Simulation summary

CaMg₃GeN₄ (Cm), Al_Ge center, in equilibrium with the phases into which the crystal would decompose; r2SCAN with HSE06 band edges; defect formation energy with EF halfway between the VBM and CBM: 0.32 eV
Hf₂ON₂ (I4/mmm), S_N center, in the growth that favours it most; r2SCAN with HSE06 band edges; defect formation energy with EF halfway between the VBM and CBM: 2.72 eV